Calculated properties

ScCoAs<sub>2</sub> in P4/nmm was studied in DFT-r2SCAN, where its mean Sc Bader volume equals 10.9 Å^3, its mean Co Bader volume equals 12.0 Å^3 and its mean As Bader volume equals 21.1 Å^3.

Ca4Rh7Sn6 in Im-3m was studied in DFT-r2SCAN, where its mean Ca Bader volume equals 12.7 Å^3, its mean Rh Bader volume equals 21.6 Å^3 and its mean Sn Bader volume equals 22.4 Å^3.

Within DFT-r2SCAN, YAg<sub>6</sub>Al<sub>2</sub> in P4/mmm is found to have a mean Y Bader volume of 17.4 Å^3, a mean Ag Bader volume of 20.1 Å^3 and a mean Al Bader volume of 14.0 Å^3.

Within r2SCAN+rVV10, Cs<sub>2</sub>TlP in Imm2 is found to have a mean Cs Bader volume of 42.5 Å^3, a mean Tl Bader volume of 45.8 Å^3 and a mean P Bader volume of 37.2 Å^3.

Within DFT-r2SCAN, BaRu<sub>2</sub>BP in I4mm is found to have a mean Ba Bader volume of 26.2 Å^3, a mean Ru Bader volume of 17.8 Å^3, a mean B Bader volume of 12.5 Å^3 and a mean P Bader volume of 19.9 Å^3.

Within DFT-r2SCAN, La<sub>3</sub>In in P6<sub>3</sub>/mmc is found to have a mean La Bader volume of 30.9 Å^3 and a mean In Bader volume of 39.1 Å^3.

Within DFT-r2SCAN, NbVW<sub>4</sub> in P4/mmm is found to have a mean Nb Bader volume of 13.9 Å^3, a mean V Bader volume of 10.4 Å^3 and a mean W Bader volume of 17.5 Å^3.

La2ZnBi4 in P-4m2 was studied in r2SCAN+rVV10, where its mean La Bader volume equals 24.1 Å^3, its mean Zn Bader volume equals 18.1 Å^3 and its mean Bi Bader volume equals 36.6 Å^3.